First-principles data

| crystal | functional | remark | thermochemical reaction threshold ΔE(0 K) [eV] |
|---|---|---|---|
| the gas-phase dissociative electron attachment e⁻ + WHF3 → WHF2⁻ + F | CCSD(T)//ωB97X-D3(BJ) | not checked against measurements; a ground state's spin is unsure | 4.30 |